Simulation summary

Within transition-state theory on optB88-vdW//r2SCAN+rVV10, the reaction Mo(MeCp)(CO)2(NO) → O* + C8H7MoNO2* (Mo(MeCp)(CO)2(NO) = dicarbonyl(methylcyclopentadienyl)(nitrosyl)molybdenum) at a full inhibitor layer of acetylacetone (enol) (bound by Hacac → C5H7O2* + ½ H2; 3.4 per nm²) on TiN (100), bare (lateral cell area 1.78 nm², under 10 Pa of gas) (remark: not checked against measurements; with estimated vibrations) is found to have a log10 of the reactive uptake coefficient at 250 °C of -19.1.